DFT results

Q: What does r²SCAN give for Sn<sub>4</sub>GeC<sub>3</sub> (space group Cm) (remark: doubtful: the cell and its end members may not have kept one structure)?
A: The mixing energy relative to SnGe and SnC in the C2/m structure is 161.7 meV atom⁻¹.